First-principles data

YTaO$_4$ in #115
functional: DFT-PBE
a-axis lattice constant: 3.589 angstrom
c-axis lattice parameter: 5.438 angstrom
ρ$_{calc}$: 7.914 g cm⁻³
average nearest-neighbor distance ⟨d$_{NN}$⟩: 2.103 angstrom
minimum first-shell distance around O: 2.024 angstrom
longest O–neighbour distance in the first coordination sphere: 2.595 angstrom
expt.: YTaO4 (phase not stated): density = 7.5 g/cm³ (Nb-activated phosphor)

TaMo in #65, +1.5% biaxial strain in the (100) plane
functional: DFT-PBE
a-axis lattice constant: 3.198 angstrom
length of lattice vector b: 4.731 angstrom
c-axis lattice parameter: 4.549 angstrom
ρ$_{calc}$: 13.36 g cm⁻³
average nearest-neighbor distance ⟨d$_{NN}$⟩: 2.780 angstrom
minimum first-shell distance around Mo: 2.780 angstrom